| crystal | symmetry | theory | result |
|---|---|---|---|
| UCd₂Rb₂Se₄ | C2/m | r²SCAN+rVV10 | cell volume per atom 30 Å³/atom |
| YbCu3Mn4O12 | Im-3 | r²SCAN+U | magnetisation μ_0M 0.67 T; spin polarization P at the Fermi energy 100 % |